Simulation summary

Q: What does DFT (r2SCAN) give for a neutral Sn interstitial in Ag12InSn3 (P4/mmm) (32-atom cell)?
A: The density of states within about 0.4 eV of the Fermi level is 0.306 states/eV per atom.

Q: What does DFT (r2SCAN) give for Ta substituting for Nb (site 1 of 3) in Nb5Ru (C2/m) (1 in 20)?
A: The density of states within about 0.4 eV of the Fermi level is 0.808 states/eV per atom.

Task: estimate the BEEF-vdW result for SnTi3 (Pm-3m).
Answer: density of states within about 0.4 eV of the Fermi level 1.529 states/eV per atom

Task: estimate the hybrid DFT (HSE06) result for Mn substituting for Fe (site 6 of 6) in Fe6Co4PdNi (P4mm) (16.7% Mn) (remark: doubtful: the cell isn't fully relaxed).
Answer: density of states within about 0.4 eV of the Fermi level 0.310 states/eV per atom, spin polarisation near the Fermi level -27.61 %, net spin moment of the cell 28.45 μB and largest spin moment on one atom 3.853 μB